Calculated properties

Within HSE06 hybrid DFT, Rb2S3 (space group Cmc21) is found to have a high-frequency dielectric constant of 3.48, a refractive index n of 1.86, a linear birefringence of 0.274, a reflectance in the transparent region below the gap of 0.091 and an electronic polarizability of 15.9 Å³ per formula unit.
ZnGaCrO4 (zinc gallium chromium oxide) (space group Imma, orthorhombic) was studied in HSE06 hybrid DFT, where its high-frequency dielectric constant equals 4.00, its refractive index n equals 2.00, its linear birefringence equals 0.051, its reflectance in the transparent region below the gap equals 0.111 and its electronic polarizability equals 8.64 Å³ per formula unit.
Rb2PtS2 (rubidium platinum sulfide) (space group Immm, orthorhombic) was studied in r²SCAN and r²SCAN+rVV10, where its high-frequency dielectric constant equals 4.98, its ε0 − ε∞ equals 2.86, its refractive index n equals 2.23, its linear birefringence equals 0.784, its reflectance in the transparent region below the gap equals 0.145 and its electronic polarizability equals 17.5 Å³ per formula unit.
Within r²SCAN+U and HSE06, potassium nickel trichloride (space group P63cm, hexagonal) is found to have a high-frequency dielectric constant of 2.88, an ε0 − ε∞ of 5.75, a refractive index n of 1.70, a linear birefringence of 0.101, a reflectance in the transparent region below the gap of 0.067 and an electronic polarizability of 11.1 Å³ per formula unit.
Within HSE06 hybrid DFT, CaMg(TeO3)2 (space group C2/c, monoclinic) is found to have a high-frequency dielectric constant of 3.11, a refractive index n of 1.76, a linear birefringence of 0.086, a reflectance in the transparent region below the gap of 0.077 and an electronic polarizability of 16.3 Å³ per formula unit.
Within HSE06 hybrid DFT, KNdGeS4 (space group P21, monoclinic) is found to have a high-frequency dielectric constant of 4.42, a refractive index n of 2.10, a linear birefringence of 0.264, a reflectance in the transparent region below the gap of 0.126 and an electronic polarizability of 22.9 Å³ per formula unit.
AgTaO2F2 (space group P21/m, monoclinic) was studied in HSE06 hybrid DFT, where its high-frequency dielectric constant equals 3.28, its refractive index n equals 1.81, its linear birefringence equals 0.217, its reflectance in the transparent region below the gap equals 0.083 and its electronic polarizability equals 8.91 Å³ per formula unit.
K2TiSi3O9 (space group R3, rhombohedral) was studied in HSE06 hybrid DFT, where its high-frequency dielectric constant equals 2.68, its refractive index n equals 1.64, its linear birefringence equals 0.045, its reflectance in the transparent region below the gap equals 0.059 and its electronic polarizability equals 18.5 Å³ per formula unit.
BaRhSbO6 (space group P312, trigonal) was studied in r²SCAN and HSE06, where its high-frequency dielectric constant equals 4.67, its ε0 − ε∞ equals 7.92, its refractive index n equals 2.16, its linear birefringence equals 0.441, its reflectance in the transparent region below the gap equals 0.135 and its electronic polarizability equals 18.2 Å³ per formula unit.
beta-Ca3Al2N4 was studied in HSE06 hybrid DFT, where its high-frequency dielectric constant equals 4.79, its refractive index n equals 2.19, its linear birefringence equals 0.034, its reflectance in the transparent region below the gap equals 0.139 and its electronic polarizability equals 15.9 Å³ per formula unit.
Within HSE06 hybrid DFT, InGaO3 (indium gallium oxide) (space group R-3, rhombohedral) is found to have a high-frequency dielectric constant of 4.06, a refractive index n of 2.01, a linear birefringence of 0.028, a reflectance in the transparent region below the gap of 0.113 and an electronic polarizability of 6.70 Å³ per formula unit.
Within HSE06 hybrid DFT, holmium oxysulfide (space group P-3m1, trigonal) is found to have a high-frequency dielectric constant of 4.58, a refractive index n of 2.14, a linear birefringence of 0.011, a reflectance in the transparent region below the gap of 0.132 and an electronic polarizability of 10.4 Å³ per formula unit.
MgCdZn2Se4 (space group I-42m) was studied in r²SCAN and r²SCAN+rVV10, where its high-frequency dielectric constant equals 5.77, its ε0 − ε∞ equals 2.98, its refractive index n equals 2.40, its linear birefringence equals 0.005, its reflectance in the transparent region below the gap equals 0.170 and its electronic polarizability equals 29.0 Å³ per formula unit.
CaAu2F12 (space group C2) was studied in HSE06 hybrid DFT, where its high-frequency dielectric constant equals 2.52, its refractive index n equals 1.59, its linear birefringence equals 0.006, its reflectance in the transparent region below the gap equals 0.051 and its electronic polarizability equals 16.8 Å³ per formula unit.
calcium pyrovanadate (space group P-1, triclinic) was studied in r2SCAN meta-GGA, where its high-frequency dielectric constant equals 3.78, its ε0 − ε∞ equals 9.84, its refractive index n equals 1.94, its linear birefringence equals 0.192, its reflectance in the transparent region below the gap equals 0.103 and its electronic polarizability equals 16.6 Å³ per formula unit.
Within r2SCAN meta-GGA, AuScO2 (gold scandium oxide) (space group R-3m, rhombohedral) is found to have a high-frequency dielectric constant of 6.62, an ε0 − ε∞ of 7.02, a refractive index n of 2.57, a linear birefringence of 0.267, a reflectance in the transparent region below the gap of 0.194 and an electronic polarizability of 8.59 Å³ per formula unit.